GGA-PBE predicts that a (001) film of WMo (about 9 Å thick ({110} on the underlying cubic axes), with Ta for the outermost Mo) has a work function of 4.75 eV. GGA-PBEsol predicts that the (100) orthorhombic Mn2CuSn surface (Ama2, orthorhombic) (film 8.6 angstroms in thickness) has a work function of 4.48 eV. GGA-PBEsol predicts that the (11-20) surface of MgLu (P-6m2) (9.8 Å film) has a work function of 3.31 eV. GGA-PBEsol predicts that the (001) rock-salt scandium bismuthide surface (film 14.9 angstroms in thickness) has a work function of 4.22 eV. GGA-PBE predicts that the (100) monoclinic HfZrSi2 surface (P21/m, monoclinic) (film 5.3 angstroms in thickness) has a work function of 3.72 eV. GGA-PBEsol gives the (100) surface of rammelsbergite (NiAs2) (Pnnm) (4.7 Å film) a work function of 4.80 eV. r²SCAN gives a (100) film of PaSb2 (about 9 Å thick, with Pb for the outermost Sb) (remark: doubtful) a work function of 3.84 eV. r²SCAN gives the (100) surface of VReSi4 (C2/m) (19.1 Å film) a work function of 4.56 eV. LDA predicts that the (100) orthorhombic Ag2CuSn surface (Pmn21, orthorhombic) (film 9.2 angstroms in thickness) has a work function of 4.85 eV. GGA-PBEsol predicts that a (001)-oriented slab of Al2Cu (≈13-Å-thick layer, film plane {111} in the underlying cubic frame, outermost Cu exchanged for Ni) has a work function of 4.44 eV. GGA-PBEsol gives the (110) cubic zirconium nitride surface (film 6.4 angstroms in thickness) a work function of 3.03 eV. When ZrN (Fm-3m) is measured, the work function is 3.9 eV. GGA-PBEsol gives the (110) tetragonal HfW2CrN2 surface (P4mm, tetragonal) (film 6.4 angstroms in thickness) (remark: doubtful) a work function of 3.63 eV. r²SCAN gives the (001) surface of orthorhombic MnP (manganese phosphide) (Pnma, orthorhombic) (film 11.6 angstroms in thickness) (remark: doubtful) a work function of 5.09 eV. r²SCAN gives the (11-20) rhombohedral RuIr surface (R-3m, rhombohedral) (film 4.0 angstroms in thickness) a work function of 4.61 eV. GGA-PBE predicts that the (11-20) hexagonal AlNb2 surface (P63/mmc, hexagonal) (film 4.6 angstroms in thickness) has a work function of 4.23 eV. GGA-PBE predicts that the (11-20) NiAs-type aluminum arsenide surface (P63/mmc, hexagonal) (film 9.4 angstroms in thickness) has a work function of 5.18 eV. GGA-PBEsol gives the (0001) surface of alpha-Zr (P63/mmc) (12.9 Å film) a work function of 3.70 eV. In the lab, Zr (P63/mmc) shows a work function of 4.05 eV (thermionic). LDA predicts that a sheet of ZrTaSnSe2S4 has a work function of 5.82 eV. r²SCAN+D3(BJ) predicts that the (010) surface of HfTaNbC3 (Imm2) (6.7 Å film) has a work function of 3.25 eV. GGA-PBE predicts that the (110) surface of LiRuGa2 (Fm-3m) (8.6 Å film) has a work function of 4.23 eV. LDA gives a 2D sheet of monoclinic Bi4AsTe4Cl (C2/m, monoclinic) (2L) (remark: doubtful) a work function of 4.94 eV. GGA-PBE predicts that the (100) orthorhombic W5Mo2 surface (Fmmm, orthorhombic) (film 6.4 angstroms in thickness) has a work function of 4.20 eV. MS2 predicts that the (110) surface of CaB6 (Pm-3m) (8.8 Å film) has a work function of 5.11 eV. As measured, CaB6 (Pm-3m) has a work function of 2.86 eV (thermionic emitter). LDA gives a 2D sheet of rhombohedral PbTl2GeTe2 (R3m, rhombohedral) (1-layer-thick film) (remark: doubtful) a work function of 5.34 eV.